Simulation summary

crystal; space group; case; functional; remark; result
tetragonal RhPdBi4; P4/mmm, tetragonal; -; PET-MAD-S 1.6 (machine-learned potential); -; energy of formation -0.19 eV/atom
(010) orthorhombic ZrMnGe surface; Pnma, orthorhombic; 7.4 Å thin film; vdW-DF-C09; -; "density of states within about 0.2 eV of the Fermi level 0.855 states/eV per atom; spin polarisation near the Fermi level -2.31 %; largest spin moment on one atom 3.405 μB"
trigonal In4N2PAs; P3m1, trigonal; neutral missing N atom (v_N) (site 2 of 2), 32-atom simulation cell, with respect to the elemental phases; hybrid DFT (HSE06); doubtful: it includes the strain energy of another functional's geometry; defect formation energy 0.65 eV
(100) orthorhombic Ag2SnS2Se surface; Cmc21, orthorhombic; 18.3 Å thin film; DFT (r2SCAN); -; electron affinity 4.58 eV
TaIr3Si2; P4/mmm; -; OFR2; -; density of states within about 0.4 eV of the Fermi level 0.470 states/eV per atom
Cu3Au-type MnNi3; -; Ti substituting for Mn (Ti_Mn), 1 in every 8 substituted; optPBE-vdW; doubtful: it includes the strain energy of another functional's geometry; substitution energy -1.43 eV
tetragonal Zn5SSe2Te2; I-4m2, tetragonal; -; DFT (r2SCAN); -; calculated smallest direct gap 1.591 eV
(100) tetragonal MnFeAl2 surface; I-4m2, tetragonal; 7.2 Å thin film; hybrid DFT (HSE06); -; net moment 1.52 μB/atom
tetragonal Sc3ZnAl2; P4/mmm, tetragonal; Ga substituting for Zn (Ga_Zn), 1 in every 4 substituted; OFR2; doubtful: it includes the strain energy of another functional's geometry; substitution energy -0.44 eV
tetragonal Co9B2Si4; I-42m, tetragonal; neutral missing Co atom (v_Co) (12-fold site), 30-atom simulation cell, with respect to the elemental phases; DFT-LDA; doubtful: it includes the strain energy of another functional's geometry; defect formation energy 1.59 eV
BaSbSe2F; P21/c; -; r²SCAN+D3(BJ); doubtful: differences from other cells or methods may come from unequal k-meshes, smearings or other settings; mean electron mass 0.41 m_e
zinc blende InP; -; Ta substituting for In (Ta_In), 1 in every 16 substituted; hybrid DFT (HSE06); doubtful: it includes the strain energy of another functional's geometry; substitution energy 1.45 eV
(11-20) trigonal NiPt surface; P3m1, trigonal; 8.0 Å thin film; DFT (PBEsol); -; surface energy 2.39 J/m2
LaPt4Ag; F-43m; Cu substituting for Pt, 1 in 16; r²SCAN+rVV10; -; density of states within about 0.4 eV of the Fermi level 0.558 states/eV per atom
monoclinic Ga3Al4N7; C2/m, monoclinic; neutral missing Al atom (v_Al) (site 1 of 2), supercell size: 42 atoms; hybrid DFT (HSE06); -; "calculated widest gap near the Fermi level 2.954 eV; calculated gap between filled and empty levels 0.000 eV; net spin moment of the cell 3 μB; largest spin moment on one atom 0.294 μB"
trigonal Sb2Te3; P-3m1, trigonal; ultrathin sheet, thickness 1 layer; HISS; -; calculated smallest direct gap 1.254 eV
FrAgS; Cmcm; -; DFT (PBEsol); -; volume 34.1 Å³/atom
Cd4HgS2Se3; Cm; -; BLYP+D3; doubtful: it includes the strain energy of another functional's geometry; energy of formation -0.72 eV/atom
monoclinic InSbS4; P2/m, monoclinic; ultrathin sheet, thickness 1 layer; r²SCAN+rVV10; -; ionization energy 6.63 eV
tetragonal Ti12ZnGa3; P4/mmm, tetragonal; -; r²SCAN+SOC; -; density of states within about 0.4 eV of the Fermi level 1.067 states/eV per atom
L10 VIr; -; Al substituting for Ir (Al_Ir), 1 in every 16 substituted; DFT (r2SCAN); -; density of states within about 0.4 eV of the Fermi level 0.888 states/eV per atom
monoclinic Ti2Mo6Al; C2/m, monoclinic; -; EAM (force field); -; volume 16.3 Å³/atom
(001) rock salt AmP surface; -; 14.0 Å thin film; DFT-LDA; -; surface energy 1.04 J/m2
double perovskite Ba2CaReO6; I4/m, tetragonal; -; rMS-RPBEl; -; density of states within about 0.4 eV of the Fermi level 0.463 states/eV per atom
KGeH3; P21/m; -; PET-OMAD-S (machine-learned potential); -; "shear modulus (Hill average) 7.81 GPa; Young's modulus (Hill average) 19.40 GPa; Poisson's ratio (Hill average) 0.241; longitudinal speed of sound in a polycrystal 3.119 km/s; transverse speed of sound in a polycrystal 1.821 km/s; elastic Debye temperature 237.8 K"
trigonal Rb2NaMnH6; P-3m1, trigonal; neutral missing Mn atom (v_Mn), supercell size: 60 atoms; HISS; doubtful; calculated widest gap near the Fermi level 2.351 eV
orthorhombic KHS; Pmc21, orthorhombic; P substituting for S (P_S) (site 2 of 2), 1 in every 8 substituted; DFT (PBEsol); doubtful: differences from other cells or methods may come from unequal k-meshes, smearings or other settings; largest spin moment on one atom 0.296 μB
(10-10) trigonal Sn2NiF6 surface; P-3, trigonal; 10.1 Å thin film; hybrid DFT (HSE06); -; "mean distance to the nearest neighbour 2.059 Å; distance between the film's outermost nuclei 8.385 Å; shortest distance between two atoms 1.923 Å"
(010) orthorhombic Fe2CoNi3 surface; Cmmm, orthorhombic; 10.4 Å thin film; WC; doubtful: it includes the strain energy of another functional's geometry; surface energy 2.93 J/m2
MgCuP; P-62m; (10-10) surface, 21.7 Å film; DFT (r2SCAN); -; electron affinity 2.86 eV
monoclinic Ta2WS5Se; Cm, monoclinic; -; optB88-vdW; -; density of states within about 0.4 eV of the Fermi level 0.556 states/eV per atom
trigonal ZrMoSe3Te; P3m1, trigonal; Cl substituting for Se (Cl_Se) (site 2 of 3), 1 in every 12 substituted; r²SCAN+rVV10; -; substitution energy 0.35 eV